zinc silicon nitride [P3m1, No. 156] by DFT (LDA) → Debye temperature derived from elastic moduli 691.1 K
silicon(IV) oxide [P6222, No. 180], biaxially strained by +2% in the (11-20) plane by non-SCC DFTB (tight binding) → elastic strain energy 7.055 meV/atom, avg. in-plane stress (+ = tension) 4.351 GPa
elemental manganese [Fm-3m, No. 225] by DFT (PBEsol) → total DOS at the Fermi energy 1.466 states/eV per atom, average Fermi velocity 4.117 10⁵ m/s, E − E(P4132) 28.39 meV/atom
Cd2SnGeO6 [R3, No. 146], biaxially strained by -0.5% in the (0001) plane by HSE06@PBE → computed band gap 2.13 eV
CrFe2 [Fmmm, No. 69] by rSCAN (remark: not the ground state; doubtful) → magnetic moment 1.44 μ_B/atom
Cs2AuF4 [I4/mmm, No. 139], biaxially strained by +2.4% in the (001) plane by DFT (PBEsol) → V/N 22.3 Å³/atom
ordered W0.5Mo0.5O3, nanosheet by hybrid DFT (HSE06) → computed minimum direct energy gap 1.942 eV
Cr2PBr2I [Pmm2, No. 25] by r²SCAN+rVV10 → magnetic moment 1.00 μ_B/atom
YScAl2N4 [R-3m, No. 166] by DFT (LDA) → hole eff. mass (directional harmonic avg.) 0.462 mₑ
FeMnCdPb [P4mm, No. 99], at 1.5 GPa by MACE-MPA-0 (machine-learned potential) → V/N 18.2 Å³/atom
BST 50/50 [Pmm2, No. 25], at 9 GPa by rigid-ion Morse (force field) → V/N 11.9 Å³/atom
Y2ScAlN4 [R3m] by DFT (PBEsol) → ρ_calc 5.284 g/cm³, average nearest-neighbor distance 2.268 angstrom, unit-cell parameter a 3.250 angstrom, c-axis length 31.52 angstrom, mean bond length between the Al site and its 6 nearest neighbours 2.180 angstrom
CSi5N8 [F-43m, No. 216] by WC → computed minimum direct energy gap 1.964 eV
SrNi2As2 [P4/nmm] by DFT (PBEsol) → ρ_calc 7.018 g/cm³, average nearest-neighbor distance 2.556 angstrom, unit-cell parameter a 4.187 angstrom, c-axis length 9.579 angstrom, mean distance between the Ni site and its first-shell neighbors 2.406 angstrom
ordered Al0.5In1.5O3 [Cm, No. 8] by DFT (PBEsol) → hole eff. mass (directional harmonic avg.) 1.546 mₑ
c-boron nitride by DFT (PBEsol) → static dielectric constant 6.9; vs experimental value: static permittivity 7.1 (zincblende)